First-principles data

crystal  space group  case  method  result
YCoGa2  Cmcm, No. 63  -  r²SCAN  energy of formation -0.51 eV/atom
Ac2Pt  Fd-3m, No. 227  -  r²SCAN  density 9.07 g/cm³; energy above competing phases 18 meV/atom; cohesive energy 5.12 eV/atom; states at Fermi level 1.14 per eV per atom
Ca2SbI  R-3m, No. 166  hydrogen interstitial (H_i)  r2SCAN, against HSE06's band edges  defect's donor level, below the conduction-band bottom 0.97 eV; defect's acceptor level, above the valence-band top 0.85 eV; defect's deepest level, from the nearer band edge 0.85 eV
KIr2Si2(001) surface  I4/mmm, No. 139  -  r²SCAN  work function 1.42 eV
ZrRhP  Pnma  -  r²SCAN  density 8.15 g/cm³; energy above competing phases -185 meV/atom; cohesive energy 6.23 eV/atom; states at Fermi level 0.08 per eV per atom
Pd3Bi2S2(110) surface  I213, No. 199  -  r²SCAN  surface energy 0.59 J/m2
ZrO2: monoclinic ZrO2 with 3 C and 1 H added, and 2 O removed, in charge state +1, structure d2bfcf  -  -  Ours   (PBEsol)  energy from the start -0.22 eV
BaNiSn3(001) surface  I4mm, No. 107  no spin  PBE  surface energy 0.67 J/m2